| Formula | Symmetry | Theory | Result |
|---|---|---|---|
| GaSc2 | P63/mmc, #194 | DFT-r2SCAN | Sc–Ga nearest-neighbor distance 2.77 Å; closest Sc–Sc contact distance 3.06 Å |
| Ta2FeCo9 | P4/mmm | DFT-r2SCAN | closest Co–Co contact distance 2.48 Å; Fe–Co nearest-neighbor distance 2.48 Å; Ta–Co nearest-neighbor distance 2.54 Å |
| PaBiK2O6 | Fm-3m, #225 | DFT-r2SCAN | Bi–O nearest-neighbor distance 2.11 Å; Pa–O nearest-neighbor distance 2.15 Å; K–O nearest-neighbor distance 3.01 Å |
| Y6C2O3N | C2/m, #12 | DFT-r2SCAN | Y–C nearest-neighbor distance 2.43 Å; Y–N nearest-neighbor distance 2.43 Å; Y–O nearest-neighbor distance 2.49 Å |
| CeNaFr2I6 | Fm-3m, #225 | r2SCAN+U | Ce–I nearest-neighbor distance 3.12 Å; Na–I nearest-neighbor distance 3.13 Å; Fr–I nearest-neighbor distance 4.42 Å |
| Rb2MgBr3Cl | Immm | r2SCAN+rVV10 | Mg–Cl nearest-neighbor distance 2.49 Å; Mg–Br nearest-neighbor distance 2.63 Å; Rb–Br nearest-neighbor distance 3.39 Å |
| V5P6O24Te | P1, #1 | r2SCAN+U | P–O nearest-neighbor distance 1.50 Å; V–O nearest-neighbor distance 1.94 Å; O–Te nearest-neighbor distance 2.10 Å |
| HgCs2S2 | Pbam, #55 | r2SCAN+rVV10 | Hg–S nearest-neighbor distance 2.31 Å; Cs–S nearest-neighbor distance 3.56 Å |
| CrRbFr2F6 | Fm-3m, #225 | r2SCAN+U | Cr–F nearest-neighbor distance 1.92 Å; Rb–F nearest-neighbor distance 2.71 Å; Fr–F nearest-neighbor distance 3.30 Å |
| PdSc2Ge | P21/m, #11 | DFT-r2SCAN | Pd–Ge nearest-neighbor distance 2.69 Å; Sc–Pd nearest-neighbor distance 2.77 Å; Sc–Ge nearest-neighbor distance 2.78 Å |
| Rb2F13 | P-1 | DFT-r2SCAN | closest F–F contact distance 1.42 Å; Rb–F nearest-neighbor distance 2.82 Å |
| Sr4AmTi5O15 | C2/m | r2SCAN+U | Ti–O nearest-neighbor distance 1.95 Å; Am–O nearest-neighbor distance 2.74 Å; Sr–O nearest-neighbor distance 2.75 Å |
| FeIrTe4 | P21/c | DFT-r2SCAN | Ir–Te nearest-neighbor distance 2.68 Å; Fe–Te nearest-neighbor distance 2.69 Å |
| La3CoGe2 | Pnma | DFT-r2SCAN | Co–Ge nearest-neighbor distance 2.53 Å; La–Co nearest-neighbor distance 2.93 Å; La–Ge nearest-neighbor distance 3.07 Å |
| PbAgSr2Cl8 | P-1, #2 | r2SCAN+rVV10 | Ag–Cl nearest-neighbor distance 2.45 Å; Pb–Cl nearest-neighbor distance 2.87 Å; Sr–Cl nearest-neighbor distance 2.88 Å |
| Al9Ag4Ba | I4/mcm, #140 | DFT-r2SCAN | Ag–Al nearest-neighbor distance 2.68 Å; closest Al–Al contact distance 2.71 Å; Ba–Al nearest-neighbor distance 3.69 Å |